First-principles data

Within r2SCAN+rVV10, SnAl$_2$CdAs$_4$ [I-42m, tetragonal] is found to have a net magnetization of 0.00 μ_B/atom.
FeYC$_2$ [Amm2, orthorhombic] was studied in DFT (r2SCAN), where its net magnetization equals 0.00 μ_B/atom.
CaCO$_3$ [R3m, rhombohedral] was studied in DFT (r2SCAN), where its net magnetization equals 0.00 μ_B/atom.
NbLa$_2$O$_4$ [P4/n, tetragonal] was studied in DFT (r2SCAN), where its net magnetization equals 0.00 μ_B/atom.
Within r2SCANh, Cu$_3$BiCs$_2$S$_4$ [P2$_1$3, cubic] is found to have a net magnetization of 0.00 μ_B/atom.
Ti$_2$PtO$_6$ [P2$_1$/c, monoclinic] was studied in DFT (r2SCAN), where its net magnetization equals 0.00 μ_B/atom.
CuFeBr4 [P-42c] was studied in r2SCAN+U+rVV10, where its net magnetization equals 0.00 μ_B/atom.
Within DFT (r2SCAN), V$_3$Sn$_2$S$_6$ [R-3, rhombohedral] is found to have a net magnetization of 0.00 μ_B/atom.
Within r2SCAN+rVV10, BaC$_2$ [P4$_2$/mnm, tetragonal] is found to have a net magnetization of 0.00 μ_B/atom.
GaCuPt$_2$Fe$_4$ [I4/mmm, tetragonal] was studied in DFT (r2SCAN), where its net magnetization equals 1.51 μ_B/atom.
Within r2SCAN+U, SrCuFeO3 (strontium copper iron oxide) [Cmce, no. 64] is found to have a net magnetization of 0.00 μ_B/atom.
VAg$_3$O$_4$ [P2$_1$/m, monoclinic] was studied in hybrid DFT (HSE06), where its net magnetization equals 0.00 μ_B/atom.
Within DFT (r2SCAN), Pd$_{11}$CoTi$_3$Sc [Amm2, orthorhombic] (remark: the magnetic order is undecided) is found to have a net magnetization of 0.09 μ_B/atom.
Ti$_2$SiN$_4$ [P2$_1$/m, monoclinic] was studied in DFT (r2SCAN), where its net magnetization equals 0.00 μ_B/atom.
VLiSiO$_4$ [P4$_1$22, tetragonal] was studied in r2SCAN+U, where its net magnetization equals 0.00 μ_B/atom.
BaSn2S2 [P-3m1] was studied in r2SCAN+rVV10, where its net magnetization equals 0.00 μ_B/atom.
elpasolite ScKRb$_2$F$_6$ was studied in DFT (r2SCAN), where its net magnetization equals 0.00 μ_B/atom.
Within r2SCAN+rVV10, VScAsSe$_2$ [P1, triclinic] (remark: the magnetic order is undecided) is found to have a net magnetization of 0.07 μ_B/atom.
Within r2SCAN+rVV10, InTe$_2$ [P2$_1$/c, monoclinic] is found to have a net magnetization of 0.00 μ_B/atom.
PBr5 [P4/nmm] was studied in r2SCAN+rVV10, where its net magnetization equals 0.00 μ_B/atom.
Within r2SCAN+rVV10, marcasite CoS$_2$ is found to have a net magnetization of 0.33 μ_B/atom. Measurements on CoS2 (pyrite, Pa-3) find a saturation moment per atom of 0.293 μB.
Within DFT (r2SCAN), Cu3GeO5 [P2/m] (remark: the magnetic order is undecided) is found to have a net magnetization of 0.00 μ_B/atom.
Cr$_2$As [P4/nmm, tetragonal] was studied in r2SCAN+rVV10, where its net magnetization equals 0.00 μ_B/atom.
Nb$_2$OTe$_2$ [P-1, triclinic] was studied in r2SCAN+rVV10, where its net magnetization equals 0.00 μ_B/atom.
Sr$_2$N$_3$H [Cc, monoclinic] was studied in hybrid DFT (HSE06), where its net magnetization equals 0.00 μ_B/atom.
Within DFT (r2SCAN), Mo$_3$TiB$_8$ [P-6m2, hexagonal] is found to have a net magnetization of 0.00 μ_B/atom.
TiGeF$_6$ [R-3, rhombohedral] was studied in DFT (r2SCAN), where its net magnetization equals 0.00 μ_B/atom.
Within DFT (r2SCAN), ZnGeSiO$_5$ [Pnma, orthorhombic] is found to have a net magnetization of 0.00 μ_B/atom.
Within r2SCAN+U, RuTi$_2$O$_5$ [C2/c, monoclinic] is found to have a net magnetization of 0.00 μ_B/atom.
Within r2SCAN+U, SrCo6O11 [P63/mmc] is found to have a net magnetization of 0.00 μ_B/atom.
Ru$_2$CoS$_6$ [P2$_1$/c, monoclinic] was studied in r2SCAN+rVV10, where its net magnetization equals 0.11 μ_B/atom.
Within DFT (r2SCAN), AlBN$_2$ [Cmc2$_1$, orthorhombic] is found to have a net magnetization of 0.00 μ_B/atom.